DFT results

trigonal K3ScNb2O8 (space group No. 164) was studied in r2SCAN, where its electron density of states mass equals 2.0 m_e, its effective density of conduction states at 300 K equals 6.9e+19 per cm³, its distance to the next conduction band equals 0.00 eV, its hole mass equals 3.3 m_e, its hole density of states mass equals 8.0 m_e and its effective density of valence states at 300 K equals 5.6e+20 per cm³.
rhombohedral NiAl2S4 (space group No. 166) was studied in r2SCAN+rVV10, where its electron density of states mass equals 4.5 m_e, its effective density of conduction states at 300 K equals 2.4e+20 per cm³, its distance to the next conduction band of its spin equals 0.11 eV, its hole mass equals 1.0 m_e, its hole density of states mass equals 2.9 m_e and its effective density of valence states at 300 K equals 1.2e+20 per cm³.